Compound & Symmetry & Theory & Theoretical band gap E$_{g}$ [eV] \\
\hline
Bi$_{2}$Li$_{4}$KI & No. 123 & HSE06 & 0.36 \\